1. NbSb (P2₁3, No. 198): HSE06 formation energy -0.32 eV/atom